Simulation summary

- YGaAlN3 (space group P2_1, monoclinic), under uniaxial strain of +2.4% in the [010] direction: HSE06@PBE calculated smallest direct gap 4.177 eV